When AlIn5P5As (P1) is calculated with PET-OMAD-S (machine-learned potential), the bulk modulus is 65 GPa.
We ran MACE-MPA-0 (machine-learned potential) on SrCaBrCl3 (R3m) and found that its bulk modulus is 34 GPa.
We ran PBE+D3 on zinc-blende gallium(III) antimonide and found that its bulk modulus is 51 GPa. As measured, it has a bulk modulus of 58 GPa (zincblende, low-temperature limit).
When NiCuAl3 (P3m1) is calculated with SevenNet-l3i5 (machine-learned potential), the bulk modulus is 126 GPa.